Computed values

## Ba2NbZrO6 (P4/mmm)
GGA-PBE results
DOS near EF (about ±0.2 eV): 0.220 states/eV per atom

## BaSrZrSnO6 (F-43m), (001) in-plane biaxial strain of -1.2%
GGA-PBEsol results
V/N: 13.8 Å³ per atom